H$_{3}$PO$_{4}$-assisted hydrolysis of the Si–N bond in the silicon nitride cluster model SiF$_{3}$-NHSiH$_{3}$ in aqueous solution, 3 further explicit waters, etchant at 1 mol/L, associative path | r2SCAN-D4/SMD//B3LYP-D4 (remark: this method missed its lab check) | Gibbs energy of the first intermediate relative to the separated reactants (adduct, 25 °C) -6.0 kJ/mol
wet-etch step in which HBr in water breaks the In-P bond of the InP cluster model In(OH)$_{2}$(H$_{2}$O)-PH$_{2}$, 3 further explicit waters, etchant at 1 mol/L, its parts already together, a path on which the metal first binds the new group | DLPNO-CCSD(T)/CBS//B3LYP-D4 plus ωB97M-V/SMD solvation (remark: this method missed its lab check; includes the metal's uptake of water; the metal may hold too few waters) | Gibbs energy of the first intermediate relative to the separated reactants (with the bond whole and a new group other than water on the metal, 25 °C) -72.4 kJ/mol | Gibbs energy of the second transition state relative to the separated reactants (3 H transfers, 25 °C) 21.3 kJ/mol | Gibbs energy of the second intermediate relative to the separated reactants (with the bond whole and a new group other than water on the metal, 25 °C) -37.8 kJ/mol